zinc-blende indium phosphide, O atom occupying a P lattice site neighboring interstitial H (O_P–H_i), charge +1, spin 1/2, about C3v symmetry, nucleus: P with 4 In at 2.55 to 2.59 Å, 4.11 Å from the atom with the most spin, mean of 6 alike by PBEsol on HSE06 geometries (remark: this charge is never the stable one; the isotropic part lacks core polarization; in a test radical the isotropic part was over 25% off the all-electron value) → isotropic hfcc a(³¹P) 3.54 MHz, ³¹P anisotropic hyperfine coupling constant b (A∥ = a + 2b) 3.48 MHz
zinc-blende gallium phosphide (F-43m, #216), Sb atom occupying a Ga lattice site (SbGa), charge -1, spin 1/2, about C3v symmetry, nucleus: P with 4 Ga at 2.36 to 2.37 Å, 6.65 Å from the atom with the most spin, mean of 3 alike by PBEsol on HSE06 geometries (remark: the isotropic part lacks core polarization; in a test radical the isotropic part was over 25% off the all-electron value) → isotropic hfcc a(³¹P) 30.7 MHz, ³¹P anisotropic hyperfine coupling constant b (A∥ = a + 2b) 1.76 MHz